alpha-Al₂O₃ (space group #167), interstitial Ta atom (Taᵢ), charge +2, spin 1/2, about Ci symmetry, nucleus: O with 4 Al at 1.88 to 2.20 Å and 1 Ta at 2.11 Å, 2.11 Å from the atom with the most spin, mean of 2 alike by PBEsol on HSE06 geometries (remark: this charge is never the stable one; the sign means little, as η is near 1) -> e²qQ/h for ¹⁷O -1.11 MHz
m-O₂Zr, Ir dopant on a Zr site (Ir_Zr), charge 0, spin 1/2, about C1 symmetry, nucleus: O with 1 Ir at 2.07 Å and 3 Zr at 2.19 to 2.32 Å, 2.07 Å from the atom with the most spin by r²SCAN on HSE06 geometries -> e²qQ/h for ¹⁷O -4.22 MHz, net spin within the atom's Voronoi cell 0.052 electrons
ferroelectric orthorhombic HfO₂, Y-Ti pair (Y_Hf–Ti_Hf), charge 0, spin 1/2, about C1 symmetry, nucleus: O with 3 Hf at 2.05 to 2.15 Å, 2.71 Å from the atom with the most spin by r²SCAN on HSE06 geometries (remark: a lower, rearranged state exists; the electron may be partly the host's own) -> e²qQ/h for ¹⁷O 0.90 MHz, net spin within the atom's Voronoi cell 0.046 electrons